RbK2ReO4 (I-4), at 5 GPa / DFT-PBEsol / wavenumber of the lowest-lying optical phonon at the Brillouin zone centre (negative if imaginary): 101.2 cm^-1 / average high-frequency dielectric constant: 3.391 / direction-averaged n(0): 1.842 / extraordinary minus ordinary refractive index: -0.113
VNi$_{5}$ (No. 216) / DFT-r2SCAN / density: 8.630 g/cm3 / average nearest-neighbor distance: 2.399 Å / cell parameter a: 6.424 Å / mean bond length between the V site and its 16 nearest neighbours: 2.693 Å
MoW$_{2}$Ru$_{9}$ (No. 164) / DFT-r2SCAN / computed energy band gap: 0.00 eV
ScIrSn (No. 216) / mBEEF / ΔH$_{f}$: -0.78 eV per atom